crystal; symmetry; case; experiment; method; shear modulus [GPa]; Young's modulus [GPa]
PbAl2O4; #40; -; -; r2SCAN meta-GGA; 41; 105
Eu2Co4GeP3; P4mm; -; -; r2SCAN meta-GGA; 63; 150
MgB2O4; C2/c; -; -; r2SCAN meta-GGA; 66; 151
Cu2Au5Al; #55; -; -; r2SCAN meta-GGA; 29; 82
VN; P-43m; no spin; VN (NaCl type, Fm-3m): shear modulus 142 GPa, Young's modulus 357 GPa; r2SCAN meta-GGA; 80.3; 222
CaYAlO4; #107; -; -; r2SCAN meta-GGA; 116; 287
CuCo2O3; P63mc; -; -; r²SCAN+U; 55; 146
WMoCr2C4; #166; spin polarisation off; -; r2SCAN meta-GGA; 145; 382